Q: What does r2SCAN+SOC give for a neutral interstitial H atom (H(i)) in GeSi3C3Sn (space group P3m1) (48-atom cell) (remark: doubtful: the cells may differ in a second way, such as a distortion that only some of them made, so their differences needn't come from the stated change)?
A: The average DOS within approximately ±0.4 eV of the Fermi level is 0.107 states/eV per atom.

Q: What does PET-OMat-S (machine-learned potential) give for a neutral La-on-Al antisite (4-fold site) in LaGaAl3 (space group I4mm) (45-atom cell, from the pure elements)?
A: The defect formation energy is 1.71 eV.